Computed values

We ran r²SCAN on GaZnIrCa (Amm2) and found that its DOS at EF with SOC is 0.39 per eV per atom. We ran r²SCAN on La5ZnSn2 (I4/mcm) and found that its DOS at EF with SOC is 0.84 per eV per atom. When LaPdPtSi (P4/nmm) is calculated with r²SCAN, the DOS at EF with SOC is 0.48 per eV per atom. We ran r²SCAN on Ir3W2B5 (Imm2) and found that its DOS at EF with SOC is 0.28 per eV per atom and its SOC-corrected cohesive energy is 6.89 eV per atom.